Compound, Symmetry, Case, Functional, Remark, Result
Ti8C4N3O, R-3m, "point defect Cl_C (site 1 of 2), 1-in-8 replacement", HSE06 hybrid DFT, -, N(E) within ~0.4 eV of E_F 0.271 states/eV per atom
V6PtGa, Pm-3, "neutral Pt vacancy, 32-atom cell", DFT-LDA, -, N(E) within ~0.4 eV of E_F 1.300 states/eV per atom
ordered LaFeGe0.5Si0.5, P4mm, "point defect Al_Si, 1-in-4 replacement", DFT (PBEsol), -, N(E) within ~0.4 eV of E_F 0.964 states/eV per atom
ordered Mo0.5W1.5Sb3, Cm, -, r2SCAN meta-GGA, -, N(E) within ~0.4 eV of E_F 0.436 states/eV per atom; mixing enthalpy with respect to C2/m Mo2Sb3 and C2/m W2Sb3 0.353 meV/atom
Sc4AgZnGa2, R-3m, "Ti substituting for Sc (8-fold site), 1 in 16", HISS, -, N(E) within ~0.4 eV of E_F 0.409 states/eV per atom; spin polarisation of the electronic states near the Fermi level -3.87 %; maximum local spin moment 1.552 μB
Ti8PdSi2Sb4, C2, "point defect O_i^{×}, supercell of 30 atoms", HISS, -, N(E) within ~0.4 eV of E_F 0.464 states/eV per atom
Pd3Se4, R-3m, "point defect V_Se^{×} (site 1 of 2), supercell of 28 atoms", DFT-LDA, -, N(E) within ~0.4 eV of E_F 0.493 states/eV per atom
ZrAuCu, P-6m2, "point defect Pd_Au, doped with 11.1% palladium", r2SCAN meta-GGA, -, N(E) within ~0.4 eV of E_F 0.626 states/eV per atom
Pt2Al3, P-3m1, -, AM05, -, N(E) within ~0.4 eV of E_F 0.192 states/eV per atom
Nb4Pt, Fmmm, -, HSE06 hybrid DFT, -, N(E) within ~0.4 eV of E_F 0.849 states/eV per atom
Mg4Ru2IrAu, C2/m, -, mBEEF, "doubtful: the average over energy may be far from the value at the Fermi level itself, and can even change the other way", N(E) within ~0.4 eV of E_F 0.913 states/eV per atom
Ca2Rh4NiB4, Fmmm, "point defect Au_Rh (site 1 of 2), 1-in-12 replacement", DFT-LDA, -, N(E) within ~0.4 eV of E_F 0.224 states/eV per atom
Sc4SiTe3, P2/c, "point defect Sc_Te^{×} (site 2 of 3), supercell of 32 atoms", r²SCAN+SOC, -, N(E) within ~0.4 eV of E_F 0.572 states/eV per atom
IrPb4, P4/nbm, -, LAK, -, N(E) within ~0.4 eV of E_F 0.536 states/eV per atom
HfTaPd6, P63/mmc, "point defect V_Ta^{×}, supercell of 48 atoms", r2SCAN meta-GGA, -, N(E) within ~0.4 eV of E_F 0.235 states/eV per atom
PuCo2Si2, Fmmm, -, DFT-LDA, -, N(E) within ~0.4 eV of E_F 1.772 states/eV per atom; maximum local spin moment 4.590 μB
ordered Sn0.4Ge0.3Si0.3, Cm, -, DFT (PBEsol), -, N(E) within ~0.4 eV of E_F 0.173 states/eV per atom
MgLa2Al7, P-4m2, -, DFT-LDA, -, N(E) within ~0.4 eV of E_F 0.474 states/eV per atom
NbPtB, Cmcm, -, DFT (PBEsol), -, N(E) within ~0.4 eV of E_F 0.404 states/eV per atom
PuRh3, Pm-3m, -, DFT-LDA, -, N(E) within ~0.4 eV of E_F 3.436 states/eV per atom
LaAgCuGe2, I-4m2, "neutral La vacancy, 25-atom cell", HISS, -, N(E) within ~0.4 eV of E_F 0.259 states/eV per atom
MgY2Ag5, I4/mmm, -, HSE06 hybrid DFT, -, N(E) within ~0.4 eV of E_F 0.437 states/eV per atom
BaMgAu, P-6m2, -, DFT-LDA, -, N(E) within ~0.4 eV of E_F 0.694 states/eV per atom
YRu4Sn6, I-42m, -, HSE06 hybrid DFT, -, N(E) within ~0.4 eV of E_F 0.457 states/eV per atom